First-principles data

Crystal; Case; Theory; Remark; Result
Si vacancy defect near the (111) Si/SiO2 interface; Δz = 8.0 Å into Si from interface 1, site with coordination 4 (all Si); HISS; "one site in one model; a metastable level in HSE06; a nearby site is lower; a lower state of another sort isn't counted; the same calculation in HSE06 missed its lab check"; "0/-1 CTL with respect to the VBM of Si 1.08 eV; -1/-2 CTL with respect to the VBM of Si 1.15 eV"
N on Si's site with added H near the interface of Si4O5N2 on Si(001); 2.1 Å into the Si from interface 1; TASK; "one site in one model; one charge is only metastable; the passivant doesn't stay bonded at the defect; the defect moves or rebonds away from this site; includes a wider rearrangement of the stack; its rebonding leaves an atom further out short of a bond; its depth differs with its charge; the same calculation in HSE06 missed its lab check"; 0/-1 CTL with respect to the VBM of Si 2.69 eV